Sr2UMnO6 (space group Fm-3m) was studied in DFT-PBEsol, where its cell volume per atom equals 13.7 Å3/atom.